Task: estimate the r2SCAN result for Eu₂RuH₆ in Fm3̄m.
Answer: formation energy -0.68 eV per atom

Task: estimate the r2SCAN result for TiV₆Mo₃ in P2₁/m.
Answer: formation energy -0.07 eV per atom

Q: What does r2SCAN+rVV10 give for CdGeI₄ in C2/m?
A: The formation energy is -0.50 eV per atom.

Q: What does r2SCAN+rVV10 give for TaON in I41md?
A: The formation energy is -2.14 eV per atom.

Q: What does r2SCAN give for ZrCoAs in Pnma?
A: The formation energy is -0.86 eV per atom.

Task: estimate the rev-vdW-DF2 result for MoTeSe in P3̄m1.
Answer: formation energy -0.44 eV per atom

Task: estimate the r2SCAN result for TaPt12Al3 in P4/mmm.
Answer: formation energy -0.76 eV per atom

Q: What does r2SCAN+rVV10 give for BiTa₂O₆F in Imma?
A: The formation energy is -2.73 eV per atom.

Q: What does r2SCAN give for V₂MoRe in Fm3̄m?
A: The formation energy is -0.33 eV per atom.

Q: What does r2SCAN give for Sr3Lu4O9 in R32?
A: The formation energy is -3.48 eV per atom.

Task: estimate the r2SCAN result for HfTi₂Mn in F4̄3m.
Answer: formation energy -0.01 eV per atom

Q: What does r2SCAN give for HfCuSiAs in P4/nmm?
A: The formation energy is -0.60 eV per atom.

Task: estimate the r2SCANh result for Mg7BeGa16Si8As32 in I-42m.
Answer: formation energy -0.43 eV per atom

Task: estimate the r2SCAN result for TiP in Fm3̄m.
Answer: formation energy -1.22 eV per atom
Experiment gives TiP (hexagonal, P63/mmc) a formation enthalpy of -283 kJ/mol, or -1.47 eV/atom (298 K).

Task: estimate the r2SCAN+rVV10 result for rock-salt PbSe in Fm3̄m.
Answer: formation energy -0.67 eV per atom
In experiments on it, the formation enthalpy is -100 kJ/mol (clausthalite, 298.15 K).

Q: What does r2SCAN give for ThNiSi2 in Cmcm?
A: The formation energy is -0.86 eV per atom.

Task: estimate the r2SCAN result for Zr3TaFe8 in P3m1.
Answer: formation energy -0.15 eV per atom

Q: What does HSE06 give for MgGaAlO4 in P4122?
A: The formation energy is -2.69 eV per atom.

Q: What does r2SCAN give for La₃Ru₂Sn₃ in C2/m?
A: The formation energy is -0.68 eV per atom.

Task: estimate the r2SCAN+rVV10 result for Tl₄CdI₆ in P4/mnc.
Answer: formation energy -0.74 eV per atom

Task: estimate the r2SCAN result for orthorhombic antiperovskite Ca₃GeO in Pnma.
Answer: formation energy -1.74 eV per atom

Q: What does r2SCAN give for Ni47Ge16As in I4/mmm?
A: The formation energy is -0.22 eV per atom.

Q: What does r2SCAN give for ZnSc₂O₄ in Fd3̄m?
A: The formation energy is -3.19 eV per atom.

Q: What does r2SCAN give for LiInS2 in Pna21?
A: The formation energy is -1.14 eV per atom.